Calculated properties

| Formula | Case | Functional | Remark | Result |
|---|---|---|---|---|
| amorphous In-Ga-Zn oxide (In:Ga:Zn = 1:3:2) | Ga atom (neighbours O at 1.88, 1.88 and 1.90 Å; nearest metal Zn at 2.98 Å; 2.13 Å from the defect) with the most spin in its sphere at an O vacancy holding one H (charge 0; as H on metal; the missing O was bonded to 2 Ga and 1 Zn; nearest metals Ga at 2.0 Å, Zn at 2.0 Å, Ga at 2.1 Å, Ga at 3.4 Å and Zn at 3.9 Å) | LAK on r2SCAN geometries | not checked against measurements; a learned potential made the glass; the isotropic part lacks core polarization; this form is never the stable one in HSE06 | isotropic hyperfine coupling a_iso of gallium-69 4061 MHz; smallest-magnitude principal value of the ⁶⁹Ga hyperfine tensor 3971 MHz; ⁶⁹Ga hyperfine tensor eigenvalue of second-largest magnitude 3972 MHz; largest-magnitude principal value of the ⁶⁹Ga hyperfine tensor 4240 MHz |
| amorphous Ga-Zn oxide (Ga:Zn = 1:2) | Ga atom (neighbours O at 1.80, 1.83, 1.88 and 1.93 Å; nearest metal Zn at 2.85 Å; 6.35 Å from the defect) at an O vacancy holding one H (charge 0; as H on metal; the missing O was bonded to 1 Ga and 3 Zn; nearest metals Ga at 1.7 Å, Zn at 2.0 Å, Zn at 2.8 Å, Zn at 3.1 Å and Ga at 3.5 Å) | DFT (r2SCAN) | not checked against measurements; a learned potential made the glass; the structure isn't a minimum in HSE06; it may ionize in a larger cell; this method's Ga and In couplings were 30 to 70% too small in two measured radicals; the isotropic part lacks core polarization; this form is never the stable one in HSE06 | isotropic hyperfine coupling a_iso of gallium-69 71.0 MHz; smallest-magnitude principal value of the ⁶⁹Ga hyperfine tensor 69.7 MHz; ⁶⁹Ga hyperfine tensor eigenvalue of second-largest magnitude 71.1 MHz; largest-magnitude principal value of the ⁶⁹Ga hyperfine tensor 72.3 MHz |
| amorphous In-Ga-Zn oxide (In:Ga:Zn = 1:1:2) | metal with the most spin at an O vacancy (charge +1) | HSE06 on r2SCAN geometries | not checked against measurements; a learned potential made the glass; this method's Ga and In couplings were 30 to 70% too small in two measured radicals; the isotropic part lacks core polarization; such forms are almost never the stable ones; some sites may ionize in a larger cell; some sites aren't minima in HSE06 | average Fermi contact coupling A_iso of ⁶⁹Ga over the 18 sites where that is Ga 1396 MHz; lowest isotropic ⁶⁹Ga hyperfine coupling constant among 18 sites where that is Ga 743 MHz; highest ⁶⁹Ga Fermi-contact hyperfine coupling across 18 sites where that is Ga 2078 MHz; A_iso of ⁶⁹Ga, 1σ scatter over 18 sites where that is Ga 438 MHz |
| amorphous InGaZnO4 (a-InGaZnO4) | Ga atom (neighbours O at 1.79, 1.83, 1.85 and 1.89 Å; nearest metal Ga at 2.90 Å; 4.58 Å from the defect) at an O vacancy holding one H (charge 0; as H on metal; the missing O was bonded to 1 Ga and 2 Zn; nearest metals Zn at 1.8 Å, Ga at 1.9 Å, Zn at 2.0 Å, Zn at 2.7 Å and Zn at 3.3 Å) | LAK on r2SCAN geometries | not checked against measurements; a learned potential made the glass; it may ionize in a larger cell; the isotropic part lacks core polarization; this form is never the stable one in HSE06 | isotropic hyperfine coupling a_iso of gallium-69 131 MHz; smallest-magnitude principal value of the ⁶⁹Ga hyperfine tensor 127 MHz; ⁶⁹Ga hyperfine tensor eigenvalue of second-largest magnitude 127 MHz; largest-magnitude principal value of the ⁶⁹Ga hyperfine tensor 139 MHz |